the reaction Al(C2H5)2* + Ta(CH3)3Cl2* → Al(C2H5)2Cl* + Ta(CH3)3Cl* on Al-terminated Al3Ta(110) | optB88-vdW//rev-vdW-DF2 (remark: this method puts whole depositions too far uphill; an adsorbed state has a lower form, perhaps behind a barrier) | reaction energy for separately adsorbed reactants and products -2.10 eV
step SiF* + H* → HF* + Si* on the (110) facet of Mo | r2SCAN+rVV10//rev-vdW-DF2 (remark: not checked against measurements) | reaction energy for separately adsorbed reactants and products 2.04 eV